First-principles data

hydroxylated monoclinic HfO2(001), with 7.6 bridging OH per nm², surface Hf atom (bonded to 6 O, and to N of the adsorbate; 0.9 Å below the adsorbate-free surface's top heavy atom) beside the adsorbed product of the step O-H* + O-Hf(NMe2)3* → (O)2Hf(NMe2)2* + HNMe2 (earlier: Hf(NMe2)4 binds at O-H and loses NMe2 as HNMe2), coverage 0.95 per nm²
functional: r2SCAN+rVV10
remark: the product may have lower forms
Hf-O bond length (min): 2.00 angstrom
longest Hf-O bond distance: 2.36 angstrom
Hf–N bond length to the adsorbate: 2.35 angstrom

bare TiN(100), ordered monolayer of the thiol C11H22S (R-SH → RS* + ½ H2, R = undec-10-enyl), 4.48 molecules per nm², 2 per cell
functional: optB88-vdW on rev-vdW-DF2 geometries
remark: not checked against measurements
average reaction energy per adsorbate (uncoated surface and gas as reference, negative = favourable): -2.43 eV

gas-phase dissociative ionization e⁻ + TaCl3(OEt) → TaCl2(OEt) + Cl⁺ + 2 e⁻
functional: CCSD(T)//ωB97X-D3(BJ)
remark: not checked against measurements
thermochemical onset at 0 K: 17.03 eV

GaN(10-10) with all top-layer Ga and N atoms singly terminated by NH2 and H, respectively, etch step *NH + HBr(g) → Br (held as an anion, near the surface but with no covalent bond to it) + *NH-H (HBr splitting its H-Br bond), 0.99 nm² cell
functional: rev-vdW-DF2//r2SCAN+rVV10
remark: not checked against measurements
energy change on forming the product from the separated reactants: 0.59 eV

bare Ag(111) surface, ordered monolayer of the alcohol C10H5F17O (R-OH → RO* + ½ H2, R = 1H,1H,2H,2H-perfluorodecyl), 2.32 molecules per nm², 1 per cell
functional: BEEF-vdW on rev-vdW-DF2 geometries
remark: not checked against measurements
average reaction energy per adsorbate (uncoated surface and gas as reference, negative = favourable): -0.35 eV
φ (uncoated substrate): 4.63 eV

O vacancy with added H and OH near the interface of SiO2 on Si(001) (model 3), 0.4 Å into the amorphous SiO2 from interface 1
functional: DFT (r2SCAN)
remark: one site in one model; its depth differs with its charge; this method missed its lab check
length of the O-H bond, charge 0: 0.970 angstrom
harmonic wavenumber of the O-H stretching vibration for charge state 0: 3568 cm⁻¹
anharmonic O-H stretch wavenumber, charge state 0: 3322 cm⁻¹
harmonic O-D stretch wavenumber at charge state 0: 2597 cm⁻¹
anharmonic O-deuterium stretching vibrational frequency in the 0 charge state: 2467 cm⁻¹

bond scission in AlH(CH3)2* forming Al(CH3)2* + H* on Al-terminated θ-CuAl2(001) after preadsorption of 9.6 Cl atoms nm⁻², 1.46 nm² cell
functional: r2SCAN+rVV10//rev-vdW-DF2
remark: the same calculation in rev-vdW-DF2 missed its lab check on clean surfaces' barriers; the layer has a lower arrangement that the search missed; the surface itself rearranges; the layer rearranges into a higher form than its reference, and a lower one may exist; may include a further rebuilding of the surface; it binds differently on the clean surface
TS energy shift, covered minus clean surface, gas-referenced: -0.01 eV

InGaZnO4 (amorphous, quench rate = 270 K/ps), H atom (of a hydroxyl; nearest O at 0.975 and 2.03 Å; its O has In at 2.10 Å (which has 5 O), Zn at 2.14 Å (4 O), Zn at 2.23 Å (4 O)) at interstitial H (charge +1; as a hydroxyl; nearest metals Zn at 2.3 Å, Zn at 2.6 Å, In at 2.7 Å, Ga at 2.7 Å and Zn at 2.7 Å)
functional: HSE06 on r2SCAN geometries
remark: such values missed their lab check, which had only other elements; a learned potential made the glass
²H QCC (C_Q): 0.267 MHz
quadrupolar asymmetry: 0.07

amorphous In-Ga-Zn oxide (In:Ga:Zn = 1:2:1), In atom (with a share of the trapped electrons; neighbours O at 2.12 and 2.40 Å; nearest metal Zn at 3.06 Å; 2.96 Å from the defect) at interstitial H (charge -1; as a hydroxyl; nearest metals Ga at 2.4 Å, Zn at 2.6 Å, In at 3.0 Å, Ga at 3.1 Å and Ga at 3.5 Å)
functional: LAK on r2SCAN geometries
remark: such values missed their lab check, which had only other elements; a learned potential made the glass; it may ionize in a larger cell; metals trap two of the electrons, and in HSE06 such forms are almost never as stable as charge +1
C_Q(¹¹⁵In): -397 MHz
quadrupolar asymmetry: 0.54

single Ti adatom at an A step (with a square microfacet) of Zr(0001)
functional: transition-state theory on RPBE with PBEsol's prefactor
remark: the same calculation in r2SCAN+rVV10 missed its lab check on barriers; functionals disagree on its spin; the slab's magnetism may be an artefact; the prefactor is assumed, and may be tenfold off
step-down rate per path via exchange with a step-edge atom at 25 °C: 1.5e+06 s⁻¹
step-down rate per path via exchange with a step-edge atom at 100 °C: 2.9e+07 s⁻¹
step-down rate per path via exchange with a step-edge atom at 250 °C: 8.8e+08 s⁻¹
step-down rate per path via exchange with a step-edge atom at 400 °C: 5.8e+09 s⁻¹

RuCp2 adsorbed on bare tetragonal W2N(001), of the β-Mo2N type, coverage 0.68 per nm², intact
functional: r2SCAN+rVV10
remark: this method missed its lab check; partly dissociated, with a bond stretched by over 18%; the surface is metastable, as it has a lower form
adsorption energy, defined as E(adsorbate/surface) − E(surface) − E(free adsorbate): -4.12 eV

CoSi2 in Fm-3m, one added atom of antimony, having taken the site of one Si, which it pushed off
functional: DFT (r2SCAN)
remark: probably only metastable against splitting into two defects
relaxation volume in a 192-site supercell: 24.3 Å3
d_min(defect–Co): 2.38 angstrom
net atomic charge of the Sb defect atom from Bader analysis: 0.22 e

alpha-quartz SiO2, complex of P incorporated on the Si sublattice and Hf incorporated on the Si sublattice (PSi–HfSi), charge 0, spin 1/2, about C1 symmetry, nucleus: O with 1 Si at 1.62 Å and 1 P at 1.65 Å, 1.65 Å from the atom with the most spin
functional: hybrid DFT (HSE06)
remark: this charge is never the stable one
p-projected spin magnetization within the atom's PAW sphere: 0.099 electrons

amorphous oxide with a metal composition of In:Ga:Zn = 5:1:6, O atom (bonded to 1 In and 3 Zn; 3.67 Å from the defect) (the lower in shift of 2 such) at interstitial H (charge +1; as a hydroxyl; nearest metals Zn at 2.2 Å, In at 2.5 Å, Zn at 2.5 Å, In at 2.5 Å and In at 2.6 Å)
functional: DFT (r2SCAN)
remark: not checked against measurements; a learned potential made the glass; without the cell's charged background, about 0.2 eV higher per unit of positive charge; with the core hole its sign may differ
ΔE_B(O 1s, initial state) with respect to the pristine-film O average: -0.02 eV
O 1s binding energy shift without final-state effects, relative to the same atom in the absence of the defect: 0.13 eV

Ga3AlP4 in P-43m, Pd on Ga's site, an ordered alloy
functional: DD-RSH-CAM
remark: a charge may not be stable
lower limit of the stable charge states: -3 e

fluorinated α-Al2O3(0001) with 10.2 F/nm², ligand transfer F* + BCl3 → Cl* + BFCl2, which hands Cl to a top Al atom (originally bonded to 2 O and 2 F; already with 1 Cl in place of as many F), 1.37 nm² cell
functional: r2SCAN+rVV10
remark: the saddle may be that of another motion; the starting surface has a lower form
ΔE_ZPE for the barrier measured from the adsorbed state: 0.00 eV
zero-point energy correction to the transition-state energy, relative to the separated reactants: 0.02 eV

reaction Ni(CH2CHCH2)2* → Ni(CH2CHCH2)(CH2CCH2)* + H* on Ni-terminated δ-Ni2Si(100) (axes b < a < c) precovered with 7.6 H per nm², 1.05 nm² cell
functional: r2SCAN+rVV10//rev-vdW-DF2
remark: the same calculation in rev-vdW-DF2 missed its lab check on clean surfaces' barriers; the layer rearranges into a higher form than its reference, and a lower one may exist; the barrier may be too low, as DFT didn't follow the whole path
activation barrier relative to the adsorbed reactant: 0.92 eV
E_TS relative to the gas-phase reactant: -1.68 eV

amorphous In-Zn mixed oxide with a molar In-to-Zn ratio of 2:1, O atom (bonded to 3 In at 2.07 to 2.15 Å), defect-free, quenched sample 3
functional: LAK on r2SCAN geometries
remark: such values missed their lab check; a learned potential made the glass
¹⁷O QCC (C_Q): 4.12 MHz

Mg/Sn co-substituted wurtzite GaN with cation-site fractions of 16.7% Mg and 16.7% Sn, stress-free, one quasi-random Ga32Mg8Sn8N48 cell
functional: hybrid DFT (HSE06)
remark: this method missed its lab check
calculated electronic band gap (counting any defect levels): 1.98 eV

amorphous Ga-Zn mixed oxide with a molar Ga-to-Zn ratio of 1:5, O atom (bonded to 1 Ga and 2 Zn; 3.12 Å from the defect) at an O vacancy (charge +2; the missing O was bonded to 1 Ga and 3 Zn; nearest metals Ga at 2.0 Å, Zn at 2.1 Å, Zn at 2.6 Å, Zn at 2.7 Å and Ga at 3.2 Å)
functional: LAK on r2SCAN geometries
remark: such values missed their lab check; a learned potential made the glass; the sign means little, as η is near 1
¹⁷O QCC (C_Q): 2.51 MHz

C on Si's site near the interface of SiO2 on Si0.75Ge0.25(001) strained to Si, 1.1 Å into the amorphous SiO2 from interface 1, at a site bonded to 4 O, Fermi level at the VBM of Si0.75Ge0.25, against graphite and Si
functional: hybrid DFT (HSE06)
remark: one site in one model; not checked against measurements
defect formation energy in charge state 0: 7.15 eV

aqueous conversion of [ReO3(C2HO4)(H2O)2] (distorted octahedral, singlet, ligand bound by 1 carboxyl O, protonated at carboxyl O) to [ReO3(C2HO4)(H2O)] (octahedral, singlet, ligand bound by 2 carboxyl O, protonated at carboxyl O), balanced by liquid water; ligand, in any protonation state: oxalate
functional: LC-ωPBE-D3(BJ)/SMD//B3LYP-D4 with no outer waters
remark: not checked against measurements
standard Gibbs energy change at 25 °C: -16.0 kJ mol⁻¹

Rh(CH2CHCH2)3 adsorbed on Rh(111) with a precoverage of 1.9 CH2CHCH2 nm⁻², 1.57 nm² cell
functional: rev-vdW-DF2
remark: this method missed its lab check on clean surfaces
energy of adsorption (negative = exothermic): -1.52 eV

w-AlN, complex of Ti incorporated on the Al sublattice and O incorporated on the N sublattice (TiAl–ON), charge +1, spin 1/2, about Cs symmetry, nucleus: Al with 3 N at 1.85 to 1.88 Å and 1 O at 1.93 Å, 3.08 Å from the atom with the most spin
functional: r2SCAN on HSE06 geometries
remark: the isotropic part lacks core polarization
isotropic ²⁷Al HFCC: 4.42 MHz
²⁷Al anisotropic hyperfine constant b (A∥ = a + 2b): 0.49 MHz

fluorinated wurtzite ZnO(10-10), with 11.9 F per nm², Cl atom (bonded to 3 Zn of the surface) of reacted TiCl4 (split into Cl3Ti (on F, O and Zn) and Cl (on Zn)), coverage 0.75 per nm²
functional: r2SCAN ΔSCF on r2SCAN+rVV10 geometries
remark: its lab check passed, but had no case like this; the surface is metastable, as it has a lower form; other products may be lower
Cl 2p3/2 binding energy (referenced to the vacuum level of the adsorbate-free surface, calibrated to one measured line): 206.01 eV

Si(110), with one H on each top Si atom, etch step (*Si)(*SiH)Si(OH)2 + H2O(g) → (*SiH)Si(OH)3 + *SiH (H2O breaking the Si-Si back bond; once the site has reacted with 1 H2O), 1.25 nm² cell
functional: HSE06-D3(BJ)//r2SCAN+rVV10
remark: r2SCAN+rVV10 missed its lab check on barriers
E_a (from the adsorbed state): 1.12 eV
transition-state energy relative to the separated reactants: 0.64 eV
activation energy of the reverse reaction: 2.02 eV
overall reaction barrier, taken as the greatest climb from any state to one after it: 1.12 eV

β-Si3N4(0001) (NH2: 6.0/nm², NH: 6.0/nm²), reaction Ta-N-H* + AlMe3 → Ta-N-AlMe2* + CH4 (next cycle's ligand exchange; following N-H* + TaCl5 → N-TaCl4* + HCl and then N-TaCl4* + NH3 → N-TaCl3(NH2)* + HCl and then N-TaCl3(NH2)* + NH3 → N-TaCl2(NH2)2* + HCl and then N-TaCl2(NH2)2* + NH3 → N-TaCl(NH2)3* + HCl and then N-TaCl(NH2)3* + NH3 → N-Ta(NH2)4* + HCl; the grafted Ta is bonded to one NH of the surface), 1.50 nm² cell
functional: HSE06-D3(BJ)//r2SCAN+rVV10
remark: r2SCAN+rVV10 missed its lab check on barriers
forward barrier, largest rise from a minimum to a saddle point: 1.25 eV
transition-state energy relative to the separated reactants: -0.49 eV
E(TS) − E(adsorbed products): 1.93 eV

gaseous Sn(OH)(OiPr), name: hydroxo(isopropoxo)tin
functional: binary-encounter-Bethe (BEB) theory on G0W0 levels//ωB97X-D3(BJ)
remark: not checked against measurements
peak position of the electron-impact ionization cross section: 75 eV

amorphous In-Zn mixed oxide with a molar In-to-Zn ratio of 5:1, metal atom (of those within 4 Å) whose 1s level changes most at an O vacancy (charge +2)
functional: LAK ΔSCF on r2SCAN geometries
remark: not checked against measurements; a learned potential made the glass; some sites aren't minima in HSE06; some sites include a lasting rearrangement of the glass
1-sigma scatter of the In 3d core-electron binding energy shift (ΔCEBE) across 28 sites where the atom concerned is indium: 0.28 eV

Si0.5Ge0.5(100) surface with OH on the Si atom and H on the Ge atom of every dimer, on alternating sides of the dimer row, etch step (*Ge)2(*GeH)Si(OH) + HF(g) + H2O(g) → (*Ge)(*GeH)SiF(OH) + *GeH + H2O(g) (HF breaking the Si-Ge back bond, with H2O as the proton's relay), at the Si that starts bonded to O at 1.66, Ge at 2.39, Ge at 2.39 and Ge at 2.46 Å, whose 2.39 Å bond breaks, 1.22 nm² cell
functional: rev-vdW-DF2//r2SCAN+rVV10
remark: r2SCAN+rVV10 missed its lab check on barriers; a lower path may exist; one random arrangement of the alloy
E_a (from the adsorbed state): 1.50 eV
transition-state energy relative to the separated reactants: 0.29 eV
E(TS) − E(adsorbed products): 1.40 eV

amorphous In-Ga-Zn oxide (In:Ga:Zn = 2:3:1), O atom (bonded to 2 Ga; to 1 In and 2 Ga without the defect; 2.96 Å from the defect) at interstitial H (charge -1; as a hydroxyl; nearest metals Ga at 2.5 Å, In at 2.7 Å, Ga at 2.9 Å, In at 2.9 Å and Ga at 3.1 Å)
functional: DFT (r2SCAN)
remark: such values missed their lab check; a learned potential made the glass; metals trap two of the electrons, and in HSE06 such forms are almost never as stable as charge +1
¹⁷O QCC (C_Q): 4.59 MHz
quadrupolar asymmetry: 0.71

monoclinic ZrO2, Pb incorporated on the Zr sublattice (PbZr), net spin 1 μB at charge -1 and 0 μB at charge -2
functional: DFT (r2SCAN)
remark: one charge is never the lowest (negative U); the host also self-traps holes; such values missed their lab check
emission FWHM at 0 K for hole capture in charge state -2: 0.51 eV